When CaSn3Te4 in I-43m is calculated with r²SCAN, the mass density is 5.75 g/cm^3, the energy relative to competing phases is 26 meV/atom and the E_coh is 3.26 eV/atom.

We ran r²SCAN+rVV10 on Tl2CuVSe4 in C2221 and found that its calculated VBM–CBM gap is 0.82 eV.

When La3SnN in Pm-3m is calculated with PBEsol, the net magnetic moment μ is 0.00 Bohr magnetons per atom.

We ran r²SCAN+D4 on Ra2P (01-11) in P-3m1 and found that its surface energy is 0.34 J/m².

When Ag4MgCd8In3Se15I in Pm is calculated with r²SCAN, the bulk modulus B0 is 48 GPa.

We ran PBEsol on PbCdAl2Hf9N6 in P3m1 and found that its shear modulus G is 92 GPa and its elastic modulus is 231 GPa.

We ran r²SCAN on α-Sr3(PO4)2 in R-3m and found that its mass density is 4.52 g/cm^3, its energy relative to competing phases is -48 meV/atom and its E_coh is 5.85 eV/atom. In experiments on it, the density is 4.53 g/cm³ (trigonal).

When ScTaFe4 (11-22) in P-6m2 is calculated with r²SCAN, the surface energy is 2.48 J/m².